At the HSE06 on r2SCAN geometries level, an In atom (neighbours O at 2.04, 2.13 and 2.26 Å; nearest metal Ga at 3.26 Å; 3.55 Å from the defect) with the most spin in its sphere at an O vacancy holding one H (charge 0; as H on metal; the missing O was bonded to 2 In, 1 Ga and 1 Zn; nearest metals Ga at 1.8 Å, Zn at 1.8 Å, In at 2.3 Å, In at 3.5 Å and In at 3.6 Å) in a-InGaZnO4 model prepared by cooling at 270 K/ps (remark: a learned potential made the glass; this form is never the stable one in HSE06) shows a Ns↑ − Ns↓ in the atom's PAW sphere of 0.172 electrons, a p-projected spin density integrated over the atomic PAW sphere of 0.086 electrons and a nd↑ − nd↓ in the atom's PAW sphere of 0.007 electrons.